Simulation summary

[transition-state theory on optB88-vdW//r2SCAN+rVV10] methylated amorphous SiO2 (a model of SiOCH), with 2.8 Si-CH3 and 1.4 OH per nm², carrying the product of O-H* + Mo(PhEt)2 → O-Mo(PhEt)(PhEt·H)*, reaction Mo(PhEt)(PhEt·H)* + H2 → Mo(PhEt·H)(H2)* + PhEt (with the co-reactant's H-H bond parted), 1.45 nm² cell, gas at 10 Pa (remark: not checked against measurements; a lower path may exist; an approximate top, which may be no true saddle; its electronic state is in doubt; one patch of a glass that a learned potential made; the precursor's own reaction is doubtful; the slab may have a lower form; with estimated vibrations): log10 of the net rate per site in s⁻¹, ignoring competing reactions (150 °C) = -11.4, log10 of the net rate per site in s⁻¹, ignoring competing reactions (250 °C) = -8.7, log10 of the net rate per site in s⁻¹, ignoring competing reactions (350 °C) = -6.8, log10 of the net rate per site in s⁻¹, ignoring competing reactions (450 °C) = -5.5
[transition-state theory on rev-vdW-DF2//r2SCAN+rVV10] Ru(0001) (clean surface), reaction [C2H3O2]* + HfCp2Me2 → Me* + [C2H3O2]Hf(C5H5)2Me* (HfCp2Me2 = bis(cyclopentadienyl)dimethylhafnium) at a full inhibitor layer of acetic acid (bound by AcOH → C2H3O2* + ½ H2; 7.6 per nm²), less one molecule per cell,, 1.57 nm² surface unit cell, gas-phase pressure of 10 Pa (remark: not checked against measurements; a product has no bond to the surface, and might desorb; an unconfirmed saddle; with estimated vibrations): log10 of the reverse rate constant in s⁻¹ (250 °C) = -13.3
[ωB97M-V//r2SCAN+rVV10] amorphous Al2O3 with 7.2 OH/nm², reaction O-[C4H11Si]* + MoO2Cl2 → O-MoOCl2(O[C4H11Si])* at a full inhibitor layer of butylsilane (bound by SiH3(nBu) + H* → SiC4H11* + H2; 2.7 per nm²), surface cell area 1.11 nm² (remark: not checked against measurements; one patch of a glass that a learned potential made; the slab has a lower form): reaction energy (from the separated reactants to the adsorbed products) = -0.98 eV
[transition-state theory on optB88-vdW//r2SCAN+rVV10] Mo(110) with a (2×1) overlayer of 0.5 ML O in threefold hollow sites, reaction Hf(NEtMe)4 → C12H31HfN4* + H* (by C-H scission, on the surface's metal atoms; Hf(NEtMe)4 = tetrakis(ethylmethylamido)hafnium), 1.12 nm² surface unit cell, gas-phase pressure of 10 Pa (remark: r2SCAN+rVV10 missed its lab check on sticking probabilities; assumes that the H is carried off; crowded by its periodic images; other bonds change too; with estimated vibrations): log10 of the net rate per site in s⁻¹, ignoring competing reactions (150 °C) = 4.1, log10 of the net rate per site in s⁻¹, ignoring competing reactions (250 °C) = 4.1, log10 of the net rate per site in s⁻¹, ignoring competing reactions (350 °C) = 4.0, log10 of the net rate per site in s⁻¹, ignoring competing reactions (450 °C) = 4.0
[transition-state theory on rev-vdW-DF2//r2SCAN+rVV10] amorphous HfO2 with adsorbed O-MoH(C5H5)2* (OH density 6.7 per nm²) from the reaction of molybdenocene dihydride with O-H* that releases H2, reaction MoH(C5H5)2* + H2 → MoH2(C5H5)* + CpH, 1.19 nm² surface unit cell, gas-phase pressure of 10 Pa (remark: not checked against measurements; a lower path may exist; one patch of a glass that a learned potential made; the reference surface relaxed to a lower form; with estimated vibrations): log10 of the net rate per site in s⁻¹, ignoring competing reactions (150 °C) = -15.5, log10 of the net rate per site in s⁻¹, ignoring competing reactions (250 °C) = -11.7, log10 of the net rate per site in s⁻¹, ignoring competing reactions (350 °C) = -9.2, log10 of the net rate per site in s⁻¹, ignoring competing reactions (450 °C) = -7.3
[transition-state theory on optB88-vdW//r2SCAN+rVV10] Si(100)-(2×1), with one H on each dimer atom, carrying the product of Si-H* + Ru(EtCp)(dmpd) → Si-Ru(EtCp)* + Hdmpd, reaction Ru(EtCp)* + H2 → RuH* + EtCpH, 1.18 nm² surface unit cell, gas-phase pressure of 10 Pa (remark: not checked against measurements; other bonds change too; the reference surface relaxed to a lower form): Arrhenius activation energy of desorption of the gaseous product (250 °C) = 2.25 eV, log10 of the rate constant of desorption of the gaseous product in s⁻¹ (250 °C) = -2.7
[r2SCAN+rVV10] disordered RuO2 layer on Ru(0001), with 3.8 OH per nm² (a model of ruthenium's native oxide), reaction O-H* + Mo(NtBu)2(NMe2)2 → O-Mo(NtBu)(NHtBu)(NMe2)2* (Mo(NtBu)2(NMe2)2 = bis(tert-butylimido)bis(dimethylamido)molybdenum), surface cell area 1.57 nm² (remark: a structure isn't fully relaxed; its electronic state is in doubt; one patch of a glass that a learned potential made): H-N distance at the transition state (a bond that the reaction forms) = 1.24 Å, Mo-O distance at the transition state (a bond that the reaction forms) = 2.07 Å, O-H distance at the transition state (a bond that the reaction breaks) = 1.24 Å, lower bound on the transition state's imaginary frequency = 975 cm-1
[optB88-vdW//r2SCAN+rVV10] bare W(110), reaction CHO2* + H2 → HCOOH + H* at a full inhibitor layer of HCOOH (bound by HCOOH → CHO2* + ½ H2; 7.4 per nm²), 1.48 nm² cell (remark: r2SCAN+rVV10 missed its lab check on layers' densities and losses): reaction energy (from the separated reactants to the adsorbed products) = 0.84 eV, reaction energy (from the separated reactants to the separated products) = 1.93 eV, desorption energy of the gaseous product = 1.09 eV
[optB88-vdW//r2SCAN+rVV10] Cu(111) (clean surface), reaction MoO2(acac)2 → MoO2(acac)* + acac* (MoO2(acac)2 = bis(acetylacetonato)dioxomolybdenum), surface cell area 1.48 nm² (remark: r2SCAN+rVV10 missed its lab check on barriers; a higher saddle may lie on the way; crowded by its periodic images; the saddle may be that of another motion): activation barrier (from the adsorbed state) = 1.49 eV, transition-state energy (relative to the separated reactants) = -0.12 eV
[transition-state theory on rev-vdW-DF2//r2SCAN+rVV10] TiN(100) (clean surface), MoCl5 adsorbed on a full inhibitor layer of 1-octanethiol (bound by OctSH → C8H17S* + ½ H2; 5.6 per nm²), less one molecule per cell,, surface cell area 1.78 nm² (remark: not checked against measurements; the adsorbed precursor is ionized, so this holds only at about one per cell; the reference layer relaxed to a lower form; with estimated vibrations): Arrhenius activation energy of molecular desorption (400 °C) = 0.78 eV, log10 of the rate constant of molecular desorption in s⁻¹ (250 °C) = 9.3, log10 of the rate constant of molecular desorption in s⁻¹ (400 °C) = 11.0, log10 of the rate constant of molecular desorption in s⁻¹ (550 °C) = 12.1
[r2SCAN+rVV10] GaN(0001) with three OH and one H2O per four surface Ga atoms, inhibitor layer of aniline (bound by aniline + OH* → C6H6N* + H2O), surface cell area 1.05 nm² (remark: this method missed its lab check on layers' densities and losses; sensitive to the site; some protons have moved; the slab has a lower form; this layer may not form): reaction energy per added molecule (from 0 to 1 per nm²) = 0.07 eV
[transition-state theory on r2SCAN+rVV10] pristine cubic TaN(100), distorted, 3-hexyne adsorbed, 1.54 nm² surface unit cell, gas-phase pressure of 10 Pa (remark: not checked against measurements; a structure isn't fully relaxed; the ideal slab's distortion is peculiar to this cell): log10 of the equilibrium fractional coverage by the intact molecule, ignoring reactions (250 °C) = 0.0
[optB88-vdW//r2SCAN+rVV10] clean TiSi2(001) with the C54 structure, tetrakis(dimethylamido)hafnium adsorbed on a full inhibitor layer of (dimethylamino)trimethylsilane (bound by SiMe3(NMe2) → SiC3H9* + C2H6N*; 1.3 per nm²), less one molecule per cell,, surface cell area 1.57 nm² (remark: not checked against measurements; includes a rearrangement of the surface; the slab has a lower form): molecular adsorption energy (negative if bound) = -3.31 eV
[rev-vdW-DF2//r2SCAN+rVV10] native oxide of tungsten, modeled as amorphous WO3 with 4.1 OH per nm², reaction O-H* + MoO2Cl2 → O-MoO2Cl* + HCl at a full inhibitor layer of trimethoxy(propyl)silane (bound by Si(nPr)(OMe)3 + H* → SiC5H13O2* + CH4O; 2.0 per nm²), surface cell area 1.46 nm² (remark: not checked against measurements; from a constrained structure, not a true saddle; one patch of a glass that a learned potential made): transition-state energy (relative to the separated reactants) = 0.68 eV, activation barrier (from the adsorbed state) = 1.21 eV, shift of the transition-state energy by the inhibitor (inhibited less uninhibited surface, each at its best site) = 0.79 eV
[rev-vdW-DF2//r2SCAN+rVV10] Mo native oxide, modeled as a-MoO3 with 4.1 OH/nm², reaction Ru(EtCp)2 → C14H17Ru* + H* (by C-H scission; Ru(EtCp)2 = bis(ethylcyclopentadienyl)ruthenium) at a full inhibitor layer of ethanol (bound by EtOH + OH* → C2H5O* + H2O; 3.4 per nm²), surface cell area 1.46 nm² (remark: not checked against measurements; its electronic state is in doubt; may be too low, as electrons probably enter the slab's coarsely sampled conduction band; one patch of a glass that a learned potential made; the reference layer relaxed to a lower form): reaction energy (from the separated reactants to the adsorbed products) = -0.58 eV
[transition-state theory on HSE06-D3(BJ)//r2SCAN+rVV10] Si0.5Ge0.5(100)-(2×1):H (1 H per dimer atom), reaction Si-H* + SiCl4 → Si-Cl* + SiHCl3, 1.22 nm² surface unit cell, gas-phase pressure of 10 Pa (remark: r2SCAN+rVV10 missed its lab check on sticking probabilities; one random arrangement of the alloy; with estimated vibrations): log10 of the net rate per site in s⁻¹, ignoring competing reactions (150 °C) = -12.8, log10 of the net rate per site in s⁻¹, ignoring competing reactions (250 °C) = -10.3, log10 of the net rate per site in s⁻¹, ignoring competing reactions (350 °C) = -8.6, log10 of the net rate per site in s⁻¹, ignoring competing reactions (450 °C) = -7.3
[RPBE//r2SCAN+rVV10] Ir(111) (clean surface), MoF6 adsorbed, surface cell area 1.02 nm² (remark: not checked against measurements; the adsorbed molecule has a nearly broken bond): molecular adsorption energy (negative if bound) = 1.12 eV
[transition-state theory on optB88-vdW//r2SCAN+rVV10] OH-terminated wz-CoO(0001), 5.7 bridge-bonded OH per nm², a model for cobalt's native oxide, reaction C3H9OSi* + H2O → C3H10OSi + OH* at a full inhibitor layer of (dimethylamino)trimethylsilane (bound by SiMe3(NMe2) + H* → SiC3H9* + C2H7N; 2.8 per nm²), 1.40 nm² surface unit cell, gas-phase pressure of 10 Pa (remark: r2SCAN+rVV10 missed its lab check on layers' densities and losses; this method nearly closes the oxide's gap): Arrhenius activation energy of desorption of the gaseous product (250 °C) = 1.03 eV, log10 of the rate constant of desorption of the gaseous product in s⁻¹ (250 °C) = 8.9
[transition-state theory on optB88-vdW//r2SCAN+rVV10] bare Ta(110), reaction MoF6 → MoF4* + F* + F* (in which further bonds part too), 1.23 nm² cell, gas at 10 Pa (remark: r2SCAN+rVV10 missed its lab check on sticking probabilities; a higher saddle may lie on the way; a lower path may exist; from a constrained structure, not a true saddle; its electronic state is in doubt; other bonds change too; the adsorbed molecule has a nearly broken bond; the path was followed in a higher electronic state; with estimated vibrations): log10 of the net rate per site in s⁻¹, ignoring competing reactions (150 °C) = 4.2, log10 of the net rate per site in s⁻¹, ignoring competing reactions (250 °C) = 4.2, log10 of the net rate per site in s⁻¹, ignoring competing reactions (350 °C) = 4.2, log10 of the net rate per site in s⁻¹, ignoring competing reactions (450 °C) = 4.1
[optB88-vdW//r2SCAN+rVV10] bare NiSi(010), in the setting Pnma, whose b is the shortest axis, reaction MoO2Cl2 → MoOCl2* + O*, 1.13 nm² cell (remark: r2SCAN+rVV10 missed its lab check on barriers; other bonds change too; the slab has a lower form): transition-state energy (relative to the separated reactants) = -1.53 eV
[transition-state theory on ωB97M-V//r2SCAN+rVV10] amorphous Si3N4 with 4.3 NH2 and 4.3 NH per nm², reaction N-H* + Rh(acac)3 → N-Rh(acac)2* + Hacac (Rh(acac)3 = tris(acetylacetonato)rhodium), 2.33 nm² cell, gas at 10 Pa (remark: not checked against measurements; its edge-sharing tetrahedra may be unusually reactive; one patch of a glass that a learned potential made; the slab has a lower form): Arrhenius activation energy of desorption of the gaseous product (250 °C) = 1.32 eV, log10 of the rate constant of desorption of the gaseous product in s⁻¹ (250 °C) = 6.6
[rev-vdW-DF2//r2SCAN+rVV10] unpassivated, adsorbate-free p(2x2) Ge(100) with asymmetric surface dimers, reaction Si3H8 → SiH(SiH3)2* + H*, surface cell area 1.28 nm² (remark: r2SCAN+rVV10 missed its lab check on barriers; a lower path may exist): activation barrier (from the adsorbed state) = 0.51 eV, transition-state energy (relative to the separated reactants) = -0.09 eV
[RPBE//r2SCAN+rVV10] bare CoSi2(111), ending in a Si-Co-Si trilayer, tricarbonyl(trimethylenemethane)ruthenium adsorbed, 1.10 nm² cell (remark: not checked against measurements; a lower, reacted state exists; includes a rearrangement of the surface; the adsorbed molecule has a nearly broken bond): molecular adsorption energy (negative if bound) = -0.44 eV
[r2SCAN+rVV10] Pt(111) (clean surface), H2O adsorbed on a full inhibitor layer of acetic acid (bound by AcOH → C2H3O2* + ½ H2; 7.2 per nm²), surface cell area 1.67 nm² (remark: this method missed its lab check on layers' densities and losses; includes a rearrangement of the surface): molecular adsorption energy (negative if bound) = -0.68 eV